First-principles data

A Cl atom (bonded to Al; one of 2 alike) of intact adsorbed AlCl3 on amorphous Al2O3 bearing 7.2 fluorine atoms per square nanometer (adsorbed at a surface density of 0.90 × 10¹⁴ per cm²) was studied in r2SCAN on r2SCAN+rVV10 geometries (remark: one small patch, and a learned potential made the glass; the surface is metastable, as it has a lower form; a bond of the surface opens), where its Cl Bader charge (ground state) equals -0.78 e, its Bader charge of Cl with the core hole (hole charge included) equals 0.06 e, its gain in QTAIM electron population of the adsorbate due to the core hole (exaggerates the charge transfer) equals 0.07 and its peak-to-peak variation of the initial-state chlorine 2p3/2 shift among like atoms equals 0.13 eV.
A Cl atom (bonded to Mo; one of 2 alike) of intact adsorbed MoO2Cl2 on HfO2(-111) (monoclinic, fluorinated, F coverage 18.3 nm⁻²) (adsorbed at a surface density of 0.76 × 10¹⁴ per cm²) was studied in r2SCAN on r2SCAN+rVV10 geometries (remark: the surface is metastable, as it has a lower form; a bond of the surface opens), where its Cl Bader charge (ground state) equals -0.39 e, its Bader charge of Cl with the core hole (hole charge included) equals 0.17 e, its gain in QTAIM electron population of the adsorbate due to the core hole (exaggerates the charge transfer) equals 0.12 and its peak-to-peak variation of the initial-state chlorine 2p3/2 shift among like atoms equals 0.20 eV.
Within r2SCAN on r2SCAN+rVV10 geometries, a Cl atom (in Cl2MoO; bonded to Mo; accepting an H bond from O; one of 2 alike) of the adsorbed product of the step O-H* + O-MoOCl3* → (O)2MoOCl2* + HCl (earlier: MoOCl4 binds at O-H and loses Cl as HCl) on amorphous SiO2 with 4.1 OH per nm² (coverage 0.69 per nm²) (remark: one small patch, and a learned potential made the glass; the surface is metastable, as it has a lower form; the product may have lower forms) is found to have a Cl Bader charge (ground state) of -0.54 e, a Bader charge of Cl with the core hole (hole charge included) of 0.08 e, a gain in QTAIM electron population of the adsorbate due to the core hole (exaggerates the charge transfer) of 0.24 and a peak-to-peak variation of the initial-state chlorine 2p3/2 shift among like atoms of 0.17 eV.
Within r2SCAN on r2SCAN+rVV10 geometries, a surface Cl atom (bonded to Si, and to Hf of the adsorbate; 0.1 Å below the adsorbate-free surface's top heavy atom; one of 2 alike) beside intact adsorbed HfF4 on Cl-terminated Si(100)-(2×1) (one Cl per dimer atom) (adsorbed at a surface density of 0.85 × 10¹⁴ per cm²) (remark: at best metastable, as a reacted form is lower) is found to have a Cl Bader charge (ground state) of -0.73 e and a Bader charge of Cl with the core hole (hole charge included) of -0.04 e.